DFT results

Ge1 Ni3 Te2, two-dimensional crystal, parallel bilayer, Te-on-Ge stacking by r²SCAN+D3(BJ) => work function Φ 4.36 eV
Se2 Ta1, two-dimensional crystal by rVV10 => work function Φ 4.77 eV
Ni2SnTe2, sheet, two layers, parallel, Te over Te by r²SCAN+rVV10 => work function Φ 5.05 eV
Ti2PSe2, sheet, two layers, turned 180°, Se over P by DFT (r2SCAN) => work function Φ 5.44 eV